## amorphous 2:3:1 indium-gallium-zinc oxide, O atom (neighbours Ga at 1.84 Å (which has 5 O), Zn at 2.00 Å (5 O), In at 2.20 Å (5 O), In at 2.20 Å (6 O); 2.96 Å from the defect) at an O vacancy (charge +1; the missing O was bonded to 2 In and 2 Ga; nearest metals In at 2.0 Å, In at 2.4 Å, Ga at 2.4 Å, Ga at 2.7 Å and Zn at 3.1 Å)
HSE06 on r2SCAN geometries results
remark: a learned potential made the glass; it may ionize in a larger cell; this form is never the stable one in HSE06
s-orbital spin population in the atom's PAW sphere: 0.007 electrons
p component of the local spin magnetization in the PAW sphere: 0.035 electrons

## non-crystalline In-Zn oxide of metal composition In:Zn = 2:1, In atom (neighbours O at 2.09, 2.11 and 2.12 Å; nearest metal Zn at 3.13 Å; 2.4 Å from the defect) with the most spin in its sphere at an O vacancy (charge +1; the missing O was bonded to 1 In and 3 Zn; nearest metals Zn at 1.9 Å, Zn at 2.4 Å, In at 2.4 Å, Zn at 2.5 Å and In at 3.3 Å)
DFT (r2SCAN) results
remark: a learned potential made the glass; this form is never the stable one in HSE06
s-orbital spin population in the atom's PAW sphere: 0.123 electrons
p component of the local spin magnetization in the PAW sphere: 0.088 electrons
nd↑ − nd↓ in the atom's PAW sphere: 0.002 electrons

## low-density amorphous InGaZnO4 (5.53 g/cm³), In atom (neighbours O at 2.05, 2.11, 2.16, 2.18, 2.24 and 2.36 Å; nearest metal Zn at 2.98 Å; 4.3 Å from the defect) at interstitial H (charge 0; as H on metal; nearest metals Zn at 1.8 Å, Zn at 1.8 Å, Zn at 3.4 Å, Zn at 3.4 Å and Ga at 3.5 Å)
HSE06 on r2SCAN geometries results
remark: a learned potential made the glass; this form is never the stable one in HSE06
s-orbital spin population in the atom's PAW sphere: -0.001 electrons
p component of the local spin magnetization in the PAW sphere: 0.000 electrons
nd↑ − nd↓ in the atom's PAW sphere: 0.001 electrons

## non-crystalline In-Zn oxide of metal composition In:Zn = 1:3, In atom (neighbours O at 2.12, 2.12, 2.15 and 2.36 Å; nearest metal Zn at 2.91 Å; 1.93 Å from the defect) with the most spin in its sphere at an O vacancy (charge +1; the missing O was bonded to 1 In and 3 Zn; nearest metals In at 1.9 Å, Zn at 2.0 Å, Zn at 2.1 Å, Zn at 2.3 Å and Zn at 3.4 Å)
HSE06 on r2SCAN geometries results
remark: a learned potential made the glass; it may ionize in a larger cell; this form is never the stable one in HSE06
s-orbital spin population in the atom's PAW sphere: 0.122 electrons
p component of the local spin magnetization in the PAW sphere: 0.074 electrons
nd↑ − nd↓ in the atom's PAW sphere: 0.005 electrons

## non-crystalline Ga-Zn oxide of metal composition Ga:Zn = 5:1, Ga atom (neighbours O at 1.79, 1.83, 1.89 and 1.89 Å; nearest metal Ga at 3.00 Å; 4.53 Å from the defect) at an O vacancy holding one H (charge 0; as H on metal; the missing O was bonded to 2 Ga and 1 Zn; nearest metals Ga at 1.8 Å, Ga at 2.0 Å, Zn at 2.4 Å, Ga at 3.1 Å and Ga at 3.1 Å)
LAK on r2SCAN geometries results
remark: a learned potential made the glass; this form is never the stable one in HSE06
s-orbital spin population in the atom's PAW sphere: 0.003 electrons
p component of the local spin magnetization in the PAW sphere: 0.004 electrons
nd↑ − nd↓ in the atom's PAW sphere: 0.001 electrons

## amorphous In-Ga-Zn oxide (In:Ga:Zn = 1:3:6), O atom (neighbours Zn at 2.07 Å (which has 4 O), In at 2.10 Å (5 O), Zn at 2.11 Å (5 O), In at 2.12 Å (4 O); 2.76 Å from the defect) at an O vacancy (charge +1; the missing O was bonded to 3 In and 1 Zn; nearest metals In at 2.3 Å, Zn at 2.5 Å, In at 2.5 Å, In at 2.6 Å and In at 3.0 Å)
LAK on r2SCAN geometries results
remark: a learned potential made the glass; it may ionize in a larger cell; this form is never the stable one in HSE06
s-orbital spin population in the atom's PAW sphere: 0.009 electrons
p component of the local spin magnetization in the PAW sphere: 0.067 electrons

## amorphous Ga2O3 (a-Ga2O3), O atom (neighbours Ga at 1.85 Å (which has 4 O), Ga at 1.94 Å (4 O), Ga at 1.98 Å (5 O); 3.49 Å from the defect) at an O vacancy (charge +1; the missing O was bonded to 3 Ga; nearest metals Ga at 1.9 Å, Ga at 2.3 Å, Ga at 2.9 Å, Ga at 3.2 Å and Ga at 3.5 Å)
DFT (r2SCAN) results
remark: a learned potential made the glass; this form is never the stable one in HSE06
s-orbital spin population in the atom's PAW sphere: 0.005 electrons
p component of the local spin magnetization in the PAW sphere: 0.045 electrons

## non-crystalline Ga-Zn oxide of metal composition Ga:Zn = 1:5, H atom (neighbours Zn at 1.68 Å (which has 3 O), Ga at 1.77 Å (3 O); nearest O at 2.54 and 2.74 Å) at an O vacancy holding one H (charge 0; as H on metal; the missing O was bonded to 1 Ga and 3 Zn; nearest metals Ga at 1.6 Å, Zn at 2.0 Å, Zn at 2.1 Å, Zn at 2.8 Å and Ga at 3.2 Å)
HSE06 on r2SCAN geometries results
remark: a learned potential made the glass; this form is never the stable one in HSE06
s-orbital spin population in the atom's PAW sphere: 0.053 electrons

## non-crystalline In-Ga oxide of metal composition In:Ga = 1:5, O atom (neighbours Ga at 1.89 Å (which has 4 O), Ga at 2.02 Å (4 O), Ga at 2.10 Å (6 O), In at 2.26 Å (5 O); 2.62 Å from the defect) at an O vacancy (charge +1; the missing O was bonded to 1 In and 2 Ga; nearest metals Ga at 1.9 Å, In at 2.2 Å, Ga at 2.4 Å, Ga at 3.4 Å and Ga at 3.7 Å)
HSE06 on r2SCAN geometries results
remark: a learned potential made the glass; this form is never the stable one in HSE06
s-orbital spin population in the atom's PAW sphere: 0.013 electrons
p component of the local spin magnetization in the PAW sphere: 0.075 electrons

## non-crystalline In-Ga oxide of metal composition In:Ga = 1:2, In atom (neighbours O at 2.09, 2.18, 2.20 and 2.42 Å; nearest metal Ga at 3.09 Å; 2.07 Å from the defect) with the most spin in its sphere at an O vacancy (charge +1; the missing O was bonded to 1 In and 2 Ga; nearest metals In at 2.1 Å, Ga at 2.3 Å, Ga at 2.4 Å, In at 3.1 Å and Ga at 3.5 Å)
LAK on r2SCAN geometries results
remark: a learned potential made the glass; this form is never the stable one in HSE06
s-orbital spin population in the atom's PAW sphere: 0.208 electrons
p component of the local spin magnetization in the PAW sphere: 0.089 electrons
nd↑ − nd↓ in the atom's PAW sphere: -0.005 electrons

## non-crystalline In-Ga oxide of metal composition In:Ga = 1:1, O atom (neighbours Ga at 1.87 Å (which has 4 O), In at 2.14 Å (5 O), In at 2.14 Å (4 O); 2.34 Å from the defect) at an O vacancy (charge +1; the missing O was bonded to 2 In and 1 Ga; nearest metals Ga at 1.7 Å, In at 1.9 Å, In at 2.7 Å, Ga at 3.1 Å and Ga at 3.3 Å)
DFT (r2SCAN) results
remark: a learned potential made the glass; this form is never the stable one in HSE06
s-orbital spin population in the atom's PAW sphere: 0.005 electrons
p component of the local spin magnetization in the PAW sphere: 0.069 electrons

## amorphous 4:1:1 indium-gallium-zinc oxide, O atom (neighbours Ga at 1.91 Å (which has 5 O), Ga at 2.05 Å (4 O), In at 2.10 Å (5 O), In at 2.24 Å (6 O); 2.73 Å from the defect) at an O vacancy holding one H (charge 0; as H on metal; the missing O was bonded to 3 In and 1 Zn; nearest metals In at 1.9 Å, Ga at 1.9 Å, In at 2.5 Å, In at 3.0 Å and Zn at 3.0 Å)
HSE06 on r2SCAN geometries results
remark: a learned potential made the glass; the structure isn't a minimum in HSE06; it may ionize in a larger cell; this form is never the stable one in HSE06
s-orbital spin population in the atom's PAW sphere: 0.004 electrons
p component of the local spin magnetization in the PAW sphere: 0.033 electrons

## amorphous In-Ga-Zn oxide (In:Ga:Zn = 1:1:2), H atom (neighbours Zn at 1.70 Å (which has 4 O), Ga at 1.96 Å (4 O); nearest O at 2.15 and 2.32 Å) at interstitial H (charge 0; as H on metal; nearest metals Zn at 1.7 Å, Ga at 2.0 Å, Zn at 2.3 Å, Ga at 2.5 Å and Ga at 3.4 Å)
LAK on r2SCAN geometries results
remark: a learned potential made the glass; the structure isn't a minimum in HSE06; this form is never the stable one in HSE06
s-orbital spin population in the atom's PAW sphere: 0.195 electrons

## non-crystalline In-Zn oxide of metal composition In:Zn = 1:2, Zn atom (neighbours O at 1.90, 1.92 and 1.95 Å; H at 1.78 Å; nearest metal Zn at 2.76 Å; 1.78 Å from the defect) at interstitial H (charge 0; as H on metal; nearest metals Zn at 1.7 Å, Zn at 1.8 Å, In at 2.8 Å, Zn at 2.9 Å and Zn at 3.3 Å)
HSE06 on r2SCAN geometries results
remark: a learned potential made the glass; the structure isn't a minimum in HSE06; this form is never the stable one in HSE06
s-orbital spin population in the atom's PAW sphere: -0.007 electrons
p component of the local spin magnetization in the PAW sphere: 0.012 electrons
nd↑ − nd↓ in the atom's PAW sphere: 0.040 electrons

## amorphous In-Zn oxide (In:Zn = 5:1), H atom (neighbours Zn at 1.75 Å (which has 4 O), In at 2.10 Å (4 O); nearest O at 2.29 and 2.43 Å) at interstitial H (charge 0; as H on metal; nearest metals Zn at 1.7 Å, In at 2.1 Å, In at 3.0 Å, In at 3.1 Å and In at 3.2 Å)
LAK on r2SCAN geometries results
remark: a learned potential made the glass; the structure isn't a minimum in HSE06; this form is never the stable one in HSE06
s-orbital spin population in the atom's PAW sphere: 0.160 electrons

## amorphous 1:2:1 indium-gallium-zinc oxide, Ga atom (neighbours O at 1.82, 1.83 and 1.87 Å; nearest metal Ga at 2.95 Å; 1.88 Å from the defect) at an O vacancy (charge +1; the missing O was bonded to 3 Ga; nearest metals Ga at 1.7 Å, Ga at 1.9 Å, Ga at 2.6 Å, Ga at 3.4 Å and Zn at 3.4 Å)
LAK on r2SCAN geometries results
remark: a learned potential made the glass; this form is never the stable one in HSE06
s-orbital spin population in the atom's PAW sphere: 0.052 electrons
p component of the local spin magnetization in the PAW sphere: 0.074 electrons
nd↑ − nd↓ in the atom's PAW sphere: 0.010 electrons

## amorphous 5:1:6 indium-gallium-zinc oxide, In atom (neighbours O at 2.08, 2.11, 2.14, 2.17 and 2.20 Å; nearest metal Zn at 3.06 Å; 4.86 Å from the defect) at an O vacancy holding one H (charge 0; as H on metal; the missing O was bonded to 2 In and 2 Zn; nearest metals In at 2.0 Å, Zn at 2.0 Å, In at 2.2 Å, Zn at 2.7 Å and Ga at 3.6 Å)
DFT (r2SCAN) results
remark: a learned potential made the glass; this form is never the stable one in HSE06
s-orbital spin population in the atom's PAW sphere: 0.001 electrons
p component of the local spin magnetization in the PAW sphere: 0.001 electrons
nd↑ − nd↓ in the atom's PAW sphere: 0.000 electrons

## amorphous 2:1:2 indium-gallium-zinc oxide, In atom (neighbours O at 2.17, 2.23, 2.23, 2.26, 2.27, 2.28 and 2.42 Å; nearest metal Ga at 3.07 Å; 4.16 Å from the defect) at an O vacancy (charge +1; the missing O was bonded to 1 In, 1 Ga and 1 Zn; nearest metals Zn at 1.8 Å, In at 1.9 Å, Ga at 2.4 Å, Zn at 3.0 Å and In at 3.3 Å)
HSE06 on r2SCAN geometries results
remark: a learned potential made the glass; this form is never the stable one in HSE06
s-orbital spin population in the atom's PAW sphere: 0.002 electrons
p component of the local spin magnetization in the PAW sphere: 0.001 electrons
nd↑ − nd↓ in the atom's PAW sphere: 0.000 electrons

## non-crystalline Ga-Zn oxide of metal composition Ga:Zn = 2:1, Ga atom (neighbours O at 1.84, 1.86, 1.94 and 2.13 Å; nearest metal Zn at 2.52 Å; 2.67 Å from the defect) at an O vacancy holding one H (charge 0; as H on metal; the missing O was bonded to 3 Ga; nearest metals Ga at 1.5 Å, Ga at 2.0 Å, Ga at 2.7 Å, Zn at 2.8 Å and Zn at 3.4 Å)
DFT (r2SCAN) results
remark: a learned potential made the glass; this form is never the stable one in HSE06
s-orbital spin population in the atom's PAW sphere: 0.054 electrons
p component of the local spin magnetization in the PAW sphere: 0.058 electrons
nd↑ − nd↓ in the atom's PAW sphere: 0.016 electrons

## amorphous In-Ga-Zn oxide (In:Ga:Zn = 3:1:1), In atom (neighbours O at 2.10, 2.13, 2.18, 2.18 and 2.21 Å; nearest metal Ga at 3.00 Å; 2.24 Å from the defect) at an O vacancy (charge +1; the missing O was bonded to 4 In; nearest metals In at 2.1 Å, In at 2.2 Å, In at 2.6 Å, In at 2.6 Å and In at 3.7 Å)
HSE06 on r2SCAN geometries results
remark: a learned potential made the glass; it may ionize in a larger cell; this form is never the stable one in HSE06
s-orbital spin population in the atom's PAW sphere: 0.032 electrons
p component of the local spin magnetization in the PAW sphere: 0.020 electrons
nd↑ − nd↓ in the atom's PAW sphere: 0.006 electrons

## amorphous 1:3:2 indium-gallium-zinc oxide, In atom (neighbours O at 2.13, 2.16, 2.17 and 2.37 Å; nearest metal Ga at 3.19 Å; 2.07 Å from the defect) with the most spin in its sphere at an O vacancy (charge +1; the missing O was bonded to 1 In and 2 Ga; nearest metals In at 2.1 Å, Ga at 2.1 Å, Ga at 2.8 Å, Ga at 3.2 Å and Ga at 3.3 Å)
LAK on r2SCAN geometries results
remark: a learned potential made the glass; it may ionize in a larger cell; this form is never the stable one in HSE06
s-orbital spin population in the atom's PAW sphere: 0.159 electrons
p component of the local spin magnetization in the PAW sphere: 0.048 electrons
nd↑ − nd↓ in the atom's PAW sphere: -0.001 electrons

## amorphous In-Ga-Zn oxide (In:Ga:Zn = 1:4:1), In atom (neighbours O at 2.08, 2.10, 2.12, 2.18, 2.21 and 2.51 Å; nearest metal Ga at 2.80 Å; 2.24 Å from the defect) at an O vacancy (charge +1; the missing O was bonded to 1 In and 2 Ga; nearest metals Ga at 1.5 Å, Ga at 1.8 Å, In at 2.2 Å, Ga at 3.4 Å and In at 3.4 Å)
DFT (r2SCAN) results
remark: a learned potential made the glass; this form is never the stable one in HSE06
s-orbital spin population in the atom's PAW sphere: -0.002 electrons
p component of the local spin magnetization in the PAW sphere: -0.002 electrons
nd↑ − nd↓ in the atom's PAW sphere: 0.001 electrons

## non-crystalline In-Zn oxide of metal composition In:Zn = 1:5, Zn atom (neighbours O at 1.91, 1.95 and 1.96 Å; H at 1.73 Å; nearest metal Zn at 2.97 Å; 1.73 Å from the defect) at interstitial H (charge 0; as H on metal; nearest metals Zn at 1.7 Å, Zn at 1.7 Å, Zn at 2.4 Å, Zn at 2.7 Å and Zn at 2.8 Å)
DFT (r2SCAN) results
remark: a learned potential made the glass; this form is never the stable one in HSE06
s-orbital spin population in the atom's PAW sphere: -0.006 electrons
p component of the local spin magnetization in the PAW sphere: 0.013 electrons
nd↑ − nd↓ in the atom's PAW sphere: 0.048 electrons

## amorphous 4:2:3 indium-gallium-zinc oxide, O atom (neighbours Ga at 1.81 Å (which has 3 O), In at 2.05 Å (6 O), In at 2.11 Å (5 O); 2.64 Å from the defect) at an O vacancy (charge +1; the missing O was bonded to 1 In, 1 Ga and 1 Zn; nearest metals Ga at 1.7 Å, Zn at 1.9 Å, In at 2.1 Å, In at 3.2 Å and Ga at 3.3 Å)
HSE06 on r2SCAN geometries results
remark: a learned potential made the glass; this form is never the stable one in HSE06
s-orbital spin population in the atom's PAW sphere: 0.005 electrons
p component of the local spin magnetization in the PAW sphere: 0.069 electrons

## non-crystalline Ga-Zn oxide of metal composition Ga:Zn = 1:2, O atom (neighbours Ga at 1.93 Å (which has 4 O), Zn at 1.98 Å (4 O), Zn at 2.12 Å (5 O), Ga at 2.18 Å (5 O); H at 2.29 Å; 2.29 Å from the defect) at interstitial H (charge 0; as H on metal; nearest metals Zn at 1.7 Å, Ga at 1.9 Å, Ga at 2.7 Å, Zn at 2.9 Å and Ga at 2.9 Å)
DFT (r2SCAN) results
remark: a learned potential made the glass; the structure isn't a minimum in HSE06; this form is never the stable one in HSE06
s-orbital spin population in the atom's PAW sphere: 0.006 electrons
p component of the local spin magnetization in the PAW sphere: 0.178 electrons

## non-crystalline Ga-Zn oxide of metal composition Ga:Zn = 1:1, O atom (neighbours Ga at 1.83 Å (which has 3 O), Ga at 2.01 Å (5 O), Ga at 2.01 Å (5 O); 2.84 Å from the defect) at an O vacancy (charge +1; the missing O was bonded to 1 Ga and 2 Zn; nearest metals Ga at 1.6 Å, Zn at 1.8 Å, Zn at 2.3 Å, Ga at 3.1 Å and Ga at 3.5 Å)
LAK on r2SCAN geometries results
remark: a learned potential made the glass; this form is never the stable one in HSE06
s-orbital spin population in the atom's PAW sphere: 0.003 electrons
p component of the local spin magnetization in the PAW sphere: 0.050 electrons

## amorphous 2:1:3 indium-gallium-zinc oxide, Zn atom (neighbours O at 1.91, 1.98, 2.02 and 2.09 Å; H at 1.83 Å; nearest metal Zn at 2.87 Å; 1.83 Å from the defect) at interstitial H (charge 0; as H on metal; nearest metals Zn at 1.8 Å, Zn at 1.9 Å, Zn at 2.6 Å, Ga at 2.6 Å and Zn at 3.0 Å)
LAK on r2SCAN geometries results
remark: a learned potential made the glass; the structure isn't a minimum in HSE06; this form is never the stable one in HSE06
s-orbital spin population in the atom's PAW sphere: -0.005 electrons
p component of the local spin magnetization in the PAW sphere: 0.003 electrons
nd↑ − nd↓ in the atom's PAW sphere: 0.053 electrons